Simulation summary

Crystal & Symmetry & System & Theory & Remark & Net spin moment of the cell [μB] & Largest spin moment on one atom [μB] \\
\hline
MnB2GeO6 & No. 148 & Si dopant on a B site, 1 in 8 & MS-PBEl & - & 19 & 4.581 \\
GeAs2Te4 & No. 166 & Fe dopant on a Ge site, 14.3% Fe & HISS & - & 4 & 3.589 \\
rhombohedral LaAlO3 & R-3c & As substituting for O, 1 in 24 & DFT (r2SCAN) & - & 1 & 0.326 \\
KNbO3 (potassium niobium oxide) & No. 6 & Hf dopant on a K site, 1 in 6 & DFT (PBEsol) & doubtful & 0.151 & 0.017 \\
monoclinic GaTe & C2/m & Hg substituting for Ga (site 1 of 3), 5.56% Hg & DD-r2SCANH & - & 1 & 0.128 \\
MgHg2Zn2Se5 (magnesium mercury zinc selenide) & No. 119 & Cu dopant on a Zn site, 1 in 10 & r2SCAN+rVV10 & - & 0.980 & 0.307 \\
Bi4Si3O12 & No. 220 & Co dopant on a Bi site, 1 in 8 & r2SCAN+rVV10 & - & 4 & 2.922 \\
LiScNiSi (lithium scandium nickel silicide) & No. 216 & neutral antisite Li on the Si sublattice, 32-atom cell & BLYP & - & 0.928 & 0.104 \\
YSc3Al2N6 (yttrium scandium aluminum nitride) & No. 10 & neutral Sc vacancy (site 2 of 2), 24-atom cell & rSCAN & doubtful: the moment doesn't fit the electron count, so bands are partly filled on this k-mesh & 1.824 & 0.176 \\
Cs2AgCuBr6 (cesium silver copper bromide) & No. 139 & Ba dopant on a Cs site, 25% Ba & DFT (r2SCAN) & doubtful: the moment doesn't fit the electron count, so bands are partly filled on this k-mesh & 1.556 & 0.319 \\
Li3AlGa2O6 & C2/m & Ni substituting for Li (site 2 of 2), 1 in 12 & TASK & - & 0.999 & 0.957 \\
corundum-type In2S3 & - & Bi dopant on a S site, 1 in 18 & hybrid DFT (HSE06) & - & 1 & 0.238 \\